DFT results

An indium–oxygen divacancy (V_In–V_O) in cubic In2O3 (In site, CN = 6 (O), d_avg = 2.19 Å, M = 2 μB (q = +3), 1 μB (q = +2)) was studied in HSE06 + one-dimensional multiphonon theory (remark: the same atoms are lower as another defect; from an extrapolated curve; other routes probably dominate; such values missed their lab check badly, and real capture can be far faster), where its direct multiphonon electron capture cross-section at 300 K, charge state +3 equals 2.4e-18 cm², its direct multiphonon electron capture cross-section at 150 K, charge state +3 equals 3.2e-19 cm², its direct multiphonon electron capture cross-section at 450 K, charge state +3 equals 1.2e-17 cm², its electron trapping coefficient at 300 K via direct multiphonon emission, trap charge state +3 prior to capture equals 5.9e-11 cm³/s and its activation energy of the electron capture cross-section near 300 K, charge state +3 equals 0.10 eV.

A copper dopant on a titanium site (Cu_Ti) in tetragonal SrTiO3 [I4/mcm] (μ_tot(q = +1) = 0 μB, μ_tot(q = 0) = 1 μB) was studied in HISS + one-dimensional multiphonon theory with HSE06 coupling (remark: a lower electronic state was found; depends on the cell's size; may include a distortion of the host itself; such values missed their lab check badly, and real capture can be far faster), where its direct MPE hole capture cross section at 300 K (initial charge 0) equals 1.2e-16 cm².

Within HSE06 + one-dimensional multiphonon theory, C on As's site next to a vacancy of Ga in zinc-blende GaAs [F-43m] (net spin 1 μB at charge -1 and 2 μB at charge -2, in a metastable form at charge -1) (remark: may be a broken-symmetry spin state; the pair isn't bound at some charges; from an extrapolated curve; near or past the s-wave limit, so it only shows fast capture; such values missed their lab check badly, and real capture can be far faster) is found to have a direct MPE hole capture cross section at 300 K (initial charge -2) of 1.5e-13 cm², a direct MPE hole capture cross section at 150 K (initial charge -2) of 5.8e-14 cm², a direct MPE hole capture cross section at 450 K (initial charge -2) of 2e-13 cm², a hole capture coefficient C_p at 300 K by direct multiphonon capture, initial charge state -2 of 2.3e-06 cm³/s and a thermal activation energy of σ_p near 300 K, hole capture by the defect in charge state -2 of 0.03 eV.

Au on Ga's site in β-Ga2O3 [C2/m] (on the Ga site with 6 O neighbours at a mean 2.00 Å, net spin 0 μB at charge 0 and 1 μB at charge -1) was studied in HSE06 + one-dimensional multiphonon theory (remark: such values missed their lab check badly, and real capture can be far faster), where its direct multiphonon electron capture cross-section at 300 K, charge state 0 equals 4e-16 cm², its direct multiphonon electron capture cross-section at 150 K, charge state 0 equals 5.1e-16 cm², its direct multiphonon electron capture cross-section at 450 K, charge state 0 equals 3.5e-16 cm², its electron trapping coefficient at 300 K via direct multiphonon emission, trap charge state 0 prior to capture equals 9.1e-09 cm³/s and its activation energy of the electron capture cross-section near 300 K, charge state 0 equals -0.01 eV.

A mercury dopant on a germanium site (Hg_Ge) in rutile GeO2 (μ_tot(q = -1) = 1 μB, μ_tot(q = -2) = 0 μB) was studied in r2SCAN + one-dimensional multiphonon theory with HSE06 coupling (remark: from an extrapolated curve; other routes probably dominate; such values missed their lab check badly, and real capture can be far faster), where its direct MPE hole capture cross section at 300 K (initial charge -2) equals 2.8e-23 cm².

Within HISS + one-dimensional multiphonon theory with HSE06 coupling, the sodium–vacancy complex (Na_Zn–V_O) in wurtzite ZnO [P63mc] (μ_tot(q = 0) = 1 μB, μ_tot(q = -1) = 0 μB) (remark: one charge is never the lowest (negative U); near or past the s-wave limit, so it only shows fast capture; such values missed their lab check badly, and real capture can be far faster) is found to have a direct multiphonon electron capture cross-section at 300 K, charge state 0 of 1e-13 cm².

Within DD-r2SCAN + one-dimensional multiphonon theory with HSE06 coupling, the nickel interstitial (Ni_i) in alpha-Al2O3 [R-3c] (μ_tot(q = -1) = 1 μB, μ_tot(q = -2) = 0 μB) (remark: one charge is never the lowest (negative U); one vibration describes it poorly; the carrier changes its orbital on the way; such values missed their lab check badly, and real capture can be far faster) is found to have a direct multiphonon electron capture cross-section at 300 K, charge state -1 of 2.6e-15 cm².

The germanium–fluorine complex (Ge_Si–F_i) in c-Si (N↑ − N↓ equivalent to 1 μB at q = 0 and 0 μB at q = -1, higher-lying local minimum at q = 0) was studied in HSE06 + one-dimensional multiphonon theory (remark: one charge is never the lowest (negative U); the pair isn't bound at some charges; from an extrapolated curve; near or past the s-wave limit, so it only shows fast capture; such values missed their lab check badly, and real capture can be far faster), where its direct MPE hole capture cross section at 300 K (initial charge -1) equals 2.1e-13 cm², its direct MPE hole capture cross section at 150 K (initial charge -1) equals 3.2e-13 cm², its direct MPE hole capture cross section at 450 K (initial charge -1) equals 1.5e-13 cm², its hole capture coefficient C_p at 300 K by direct multiphonon capture, initial charge state -1 equals 3.3e-06 cm³/s and its thermal activation energy of σ_p near 300 K, hole capture by the defect in charge state -1 equals -0.02 eV.

Within r2SCAN + one-dimensional multiphonon theory with HSE06 coupling, the oxygen–vacancy complex (O_N–V_N) in beta-Si3N4 (N sites: CN = 3 to Si, d_avg = 1.73 Å, and CN = 3 to Si, d_avg = 1.74 Å, M = 0 μB (q = 0), 1 μB (q = -1), metastable at q = 0) (remark: other routes probably dominate; such values missed their lab check badly, and real capture can be far faster) is found to have a direct MPE hole capture cross section at 300 K (initial charge -1) of 7e-20 cm².

The fluorine–lithium complex (F_O–Li_Zn) in InGaZnO4 [P2/m] (ordered cation arrangement, at the O site with 3 In and 1 Zn nearest neighbours, mean distance 2.12 Å, net magnetization 1 μB in charge state +1 and 0 μB in charge state 0, metastable structure in charge state +1) was studied in DD-r2SCAN + one-dimensional multiphonon theory with HSE06 coupling (remark: other routes probably dominate; such values missed their lab check badly, and real capture can be far faster), where its direct multiphonon electron capture cross-section at 300 K, charge state +1 equals 1.9e-24 cm².

The vacancy–hydrogen complex (V_O–H_i) in α-quartz SiO2 [P3221] (μ_tot(q = +3) = 0 μB, μ_tot(q = +2) = 1 μB) was studied in HISS + one-dimensional multiphonon theory with HSE06 coupling (remark: one charge is never the lowest (negative U); the pair isn't bound at some charges; an unsure charge correction; the carrier changes its orbital on the way; from an extrapolated curve; other routes probably dominate; such values missed their lab check badly, and real capture can be far faster), where its direct multiphonon electron capture cross-section at 300 K, charge state +3 equals 2.4e-17 cm².

Within HSE06 + one-dimensional multiphonon theory, a ruthenium dopant on a gallium site (Ru_Ga) in CuAu-I ordered InGaAs2 (μ_tot(q = +1) = 0 μB, μ_tot(q = 0) = 1 μB) (remark: other routes probably dominate; such values missed their lab check badly, and real capture can be far faster) is found to have a direct multiphonon electron capture cross-section at 300 K, charge state +1 of 9.3e-17 cm², a direct multiphonon electron capture cross-section at 150 K, charge state +1 of 2.3e-16 cm², a direct multiphonon electron capture cross-section at 450 K, charge state +1 of 5.4e-17 cm², an electron trapping coefficient at 300 K via direct multiphonon emission, trap charge state +1 prior to capture of 5.6e-09 cm³/s and an activation energy of the electron capture cross-section near 300 K, charge state +1 of -0.03 eV.

Within HISS + one-dimensional multiphonon theory with HSE06 coupling, Ta on Hf's site next to interstitial H in HfZrO4 [Pc] (net spin 0 μB at charge +2 and 1 μB at charge +1) (remark: one charge is never the lowest (negative U); the pair isn't bound at some charges; from an extrapolated curve; near or past the s-wave limit, so it only shows fast capture; such values missed their lab check badly, and real capture can be far faster) is found to have a direct multiphonon electron capture cross-section at 300 K, charge state +2 of 2.6e-14 cm².

Within HSE06 + one-dimensional multiphonon theory, a zirconium-site vacancy (V_Zr) in ZrSiO4 [I41/amd] (μ_tot(q = -2) = 0 μB, μ_tot(q = -3) = 1 μB) (remark: a lower electronic state was found; one charge is never the lowest (negative U); the carrier changes its orbital on the way; one vibration describes it poorly; near or past the s-wave limit, so it only shows fast capture; such values missed their lab check badly, and real capture can be far faster) is found to have a direct MPE hole capture cross section at 300 K (initial charge -3) of 4.6e-13 cm², a direct MPE hole capture cross section at 150 K (initial charge -3) of 9.8e-13 cm², a direct MPE hole capture cross section at 450 K (initial charge -3) of 3.2e-13 cm², a hole capture coefficient C_p at 300 K by direct multiphonon capture, initial charge state -3 of 2.7e-06 cm³/s and a thermal activation energy of σ_p near 300 K, hole capture by the defect in charge state -3 of -0.03 eV.

Within DD-r2SCAN + one-dimensional multiphonon theory with HSE06 coupling, the oxygen–vacancy complex (O_N–V_Ga) in wurtzite GaN [P63mc] (μ_tot(q = 0) = 2 μB, μ_tot(q = -1) = 1 μB) (remark: the spin is unsure; the carrier changes its orbital on the way; from an extrapolated curve; other routes probably dominate; such values missed their lab check badly, and real capture can be far faster) is found to have a direct multiphonon electron capture cross-section at 300 K, charge state 0 of 1.3e-24 cm².

Within r2SCAN + one-dimensional multiphonon theory with HSE06 coupling, a tin-vacancy complex (Sn_C–V_C) in C [Fd-3m] (μ_tot(q = +1) = 1 μB, μ_tot(q = 0) = 2 μB) (remark: from an extrapolated curve; other routes probably dominate; such values missed their lab check badly, and real capture can be far faster) is found to have a direct MPE hole capture cross section at 300 K (initial charge 0) of 1.2e-17 cm².